First-principles data

- tetragonal RuO₂ (P4₂/mnm, tetragonal), one He atom captured by the O monovacancy: RPBE on rescaled r2SCAN geometries (remark: not checked against measurements; run without spin, though r2SCAN would give the crystal moments; it has a very soft mode at the vacancy, so its vibrations are rough) log₁₀(N_vac/N_host) for a trapped He fraction of 0.5 at T = 100 °C -19.0, log₁₀(N_vac/N_host) for a trapped He fraction of 0.5 at T = 400 °C -10.9, log₁₀(N_vac/N_host) for a trapped He fraction of 0.5 at T = 800 °C -7.2
- cubic CoSi (P2₁3, cubic), one He atom captured by the Co monovacancy: RPBE on rescaled r2SCAN geometries (remark: not checked against measurements) log₁₀(N_vac/N_host) for a trapped He fraction of 0.5 at T = 100 °C -48.1, log₁₀(N_vac/N_host) for a trapped He fraction of 0.5 at T = 400 °C -26.4, log₁₀(N_vac/N_host) for a trapped He fraction of 0.5 at T = 800 °C -16.4
- cubic RuSi (Pm-3m, cubic), one He atom captured by the Ru monovacancy: RPBE on rescaled r2SCAN geometries (remark: not checked against measurements) log₁₀(N_vac/N_host) for a trapped He fraction of 0.5 at T = 100 °C -56.8, log₁₀(N_vac/N_host) for a trapped He fraction of 0.5 at T = 400 °C -31.2, log₁₀(N_vac/N_host) for a trapped He fraction of 0.5 at T = 800 °C -19.4